Simulation summary

We ran HSE06 hybrid DFT on Pd2CuGa in P4/mmm, no. 123 (+0.8% biaxial strain in the (001) plane) and found that its volume is 14.0 Å³/atom.
We ran rev-vdW-DF2 on stibnite antimony trisulfide (-0.75% uniaxial strain along [001]) and found that its mean electron effective mass is 0.44 m_e.
We ran PBEsol+SOC on Sc2InS in R-3m, no. 166 and found that its density of states within about 0.2 eV of the Fermi level is 0.519 states/eV per atom and its mean Fermi velocity is 3.845 10⁵ m/s.
We ran GGA-PBEsol on cadmium aluminate in P-42m, no. 111 and found that its elastic constant C33 is 171.3 GPa, its elastic constant C44 is 33.68 GPa and its Poisson's ratio (Hill average) is 0.346.